Computed values

RbKCdO₂ in No. 107 by LDA (remark: doubtful: it includes the strain energy of another functional's geometry) -> formation energy per atom -1.27 eV/atom
BiNbO₄ in No. 15 by SevenNet-0+D3(BJ) (machine-learned potential) -> formation energy per atom -2.13 eV/atom
Mg2Lu2Pt3 in R-3m by PET-OMat-S (machine-learned potential) -> formation energy per atom -1.03 eV/atom
BaRh2Sn in P63/mmc by HSE06 -> formation energy per atom -0.60 eV/atom
CaNiN in No. 123 by PBEsol -> formation energy per atom -0.73 eV/atom
CdNi₂Br₆ in No. 162 by LDA -> formation energy per atom -0.84 eV/atom
ZnBr₃ in No. 5 by PBEsol -> formation energy per atom -0.81 eV/atom
Zr₂WTiTe₈ in No. 12 by rev-vdW-DF2 -> formation energy per atom -0.57 eV/atom